Simulation summary

At the PBEsol ΔSCF on r2SCAN+rVV10 geometries level, a C atom (in C9H16HfN2; bonded to H, 2 C and Hf; one of 5 alike) of the adsorbed product of the step O-Hf(C5H5)(NMe2)2* + H → O-Hf(C5H5)(NMe2)(NMeCH2)* + H2 (earlier: HfCp(NMe2)3 binds at O-H and loses NMe2 as HNMe2) on α-cristobalite SiO2(101) with 4.9 single silanols per nm² (coverage 0.61 per nm²) (remark: its lab check passed, but had no case like this; the product may have lower forms) shows a C 1s BE (vs. E_vac of the adsorbate-free surface, one-point calibration to experiment) of 290.14 eV.